We ran DD-PBE0 + transition-state theory with r²SCAN prefactors on an O vacancy that has trapped two H in amorphous In–Ga oxide of composition In:Ga = 1:2 (mean over sites) (remark: a learned potential made the glass; not checked against measurements; only 4 of 8 sites gave a value; a larger cell would probably lower r2SCAN's barrier at some sites) and found that its common logarithm of the lowest-barrier rate per second for two H on metal sites combining into H₂, q = 0, 100 °C is -8.5, its common logarithm of the lowest-barrier rate per second for two H on metal sites combining into H₂, q = 0, 250 °C is -2.2 and its common logarithm of the lowest-barrier rate per second for two H on metal sites combining into H₂, q = 0, 400 °C is 1.4. When O interstitial in an amorphous In-Ga mixed oxide (In:Ga = 3:1 by moles of metal) (mean over sites) is calculated with r²SCAN + transition-state theory (remark: a learned potential made the glass; not checked against measurements; it may sooner change its charge at most sites; a lower hop is often missed), the log10 Γ for the lowest-barrier hop of the O–O bond onto a different pair of O, Γ in s⁻¹, q = 0, 100 °C is -0.4, the log10 Γ for the lowest-barrier hop of the O–O bond onto a different pair of O, Γ in s⁻¹, q = 0, 250 °C is 3.6 and the log10 Γ for the lowest-barrier hop of the O–O bond onto a different pair of O, Γ in s⁻¹, q = 0, 400 °C is 5.8. We ran DD-PBE0 + transition-state theory with r²SCAN prefactors on oxygen vacancy in amorphous In–Ge–O (In:Ge = 5:1) (mean over sites) (remark: a learned potential made the glass; not checked against measurements; only 10 of 24 sites gave a value; in r2SCAN it would probably ionise first at most sites; a larger cell would probably lower r2SCAN's barrier at most sites) and found that its log₁₀ Γv (Γv in s⁻¹), minimum-barrier vacancy hop, charge 0, T = 100 °C is -12.5, its log₁₀ Γv (Γv in s⁻¹), minimum-barrier vacancy hop, charge 0, T = 250 °C is -4.9 and its log₁₀ Γv (Γv in s⁻¹), minimum-barrier vacancy hop, charge 0, T = 400 °C is -0.6. We ran HSE06 (relaxed in HSE06) + transition-state theory with r²SCAN prefactors on oxygen interstitial in a-Ga₂O₃ (mean over sites) (remark: a learned potential made the glass; not checked against measurements; a lower hop is often missed) and found that its log₁₀(k/s⁻¹) for the lowest-barrier hop of the excess oxide ion, q = -2, 100 °C is 0.0, its log₁₀(k/s⁻¹) for the lowest-barrier hop of the excess oxide ion, q = -2, 250 °C is 3.8 and its log₁₀(k/s⁻¹) for the lowest-barrier hop of the excess oxide ion, q = -2, 400 °C is 5.9. We ran HSE06 (relaxed in HSE06) + transition-state theory with r²SCAN prefactors on H_O (one H on an O site) in amorphous Al-Sn-Zn oxide with Al:Sn:Zn = 1:2:4 (mean over sites) (remark: a learned potential made the glass; not checked against measurements) and found that its log10 hopping rate [s⁻¹], easiest (lowest-Ea) H hop among metals, charge +1, 100 °C is -9.0, its log10 hopping rate [s⁻¹], easiest (lowest-Ea) H hop among metals, charge +1, 250 °C is -2.7 and its log10 hopping rate [s⁻¹], easiest (lowest-Ea) H hop among metals, charge +1, 400 °C is 0.8. When interstitial O in amorphous In-Ga-Zn oxide (In:Ga:Zn = 10:1:1) (mean over sites) is calculated with HISS + transition-state theory with r²SCAN prefactors (remark: a learned potential made the glass; not checked against measurements; it may sooner change its charge at most sites; a lower hop is often missed), the log10 Γ for the lowest-barrier hop of the O–O bond onto a different pair of O, Γ in s⁻¹, q = 0, 100 °C is -11.3, the log10 Γ for the lowest-barrier hop of the O–O bond onto a different pair of O, Γ in s⁻¹, q = 0, 250 °C is -4.3 and the log10 Γ for the lowest-barrier hop of the O–O bond onto a different pair of O, Γ in s⁻¹, q = 0, 400 °C is -0.4. When interstitial molecular N₂ in amorphous indium gallium oxide (In:Ga = 2:1) (mean over sites beside voids) is calculated with DD-PBE0 + transition-state theory with r²SCAN prefactors (remark: a learned potential made the glass; not checked against measurements; a lower hop is often missed; one hop doesn't show how mobile it is), the log10 of the lowest-barrier hop rate per second for N₂ migration, charge 0, at 100 °C is -17.0, the log10 of the lowest-barrier hop rate per second for N₂ migration, charge 0, at 250 °C is -8.6 and the log10 of the lowest-barrier hop rate per second for N₂ migration, charge 0, at 400 °C is -3.9. We ran DD-PBE0 + transition-state theory with r²SCAN prefactors on fluorine interstitial (F_i) in a-In-Ga-Zn-O with In:Ga:Zn = 1:1:4 (mean over sites) (remark: a learned potential made the glass; not checked against measurements; a lower hop is often missed; one hop doesn't show how mobile it is) and found that its log10 of the lowest-barrier F jump rate, s⁻¹, charge state -1, T = 100 °C is 1.7, its log10 of the lowest-barrier F jump rate, s⁻¹, charge state -1, T = 250 °C is 4.8 and its log10 of the lowest-barrier F jump rate, s⁻¹, charge state -1, T = 400 °C is 6.6. When an O vacancy occupied by two H atoms in amorphous InGaZnO₄ with a cooling rate of 270 K ps⁻¹ (mean over sites) is calculated with HISS + transition-state theory with r²SCAN prefactors (remark: a learned potential made the glass; not checked against measurements; in r2SCAN it would probably ionise first at some sites), the log10 hopping rate [s⁻¹], easiest (lowest-Ea) H hop among metals, charge 0, 100 °C is -0.5. When H interstitial in an amorphous In-W mixed oxide (In:W = 5:1 by moles of metal) (mean over sites) is calculated with HISS + transition-state theory with r²SCAN prefactors (remark: a learned potential made the glass; not checked against measurements; in r2SCAN it would probably ionise first at some sites), the log10 hopping rate [s⁻¹], easiest (lowest-Ea) H hop among metals, charge -1, 100 °C is 3.5, the log10 hopping rate [s⁻¹], easiest (lowest-Ea) H hop among metals, charge -1, 250 °C is 6.2 and the log10 hopping rate [s⁻¹], easiest (lowest-Ea) H hop among metals, charge -1, 400 °C is 7.6. When O-site vacancy in amorphous quaternary In–Sn–Zn–O, In:Sn:Zn = 3:1:2 (mean over sites) is calculated with DD-PBE0 + transition-state theory with r²SCAN prefactors (remark: a learned potential made the glass; not checked against measurements; leaves out hops that are too fast for the theory, which lowers the mean), the log₁₀ Γv (Γv in s⁻¹), minimum-barrier vacancy hop, charge +2, T = 250 °C is 6.6 and the log₁₀ Γv (Γv in s⁻¹), minimum-barrier vacancy hop, charge +2, T = 400 °C is 8.0. We ran HSE06 (relaxed in HSE06) + transition-state theory with r²SCAN prefactors on F on O's site in amorphous Ga-Zn oxide (Ga:Zn = 1:1) (mean over sites) (remark: a learned potential made the glass; not checked against measurements; a lower hop is often missed; one hop doesn't show how mobile it is) and found that its log10 of the lowest-barrier F jump rate, s⁻¹, charge state +1, T = 100 °C is -7.9, its log10 of the lowest-barrier F jump rate, s⁻¹, charge state +1, T = 250 °C is -1.9 and its log10 of the lowest-barrier F jump rate, s⁻¹, charge state +1, T = 400 °C is 1.5.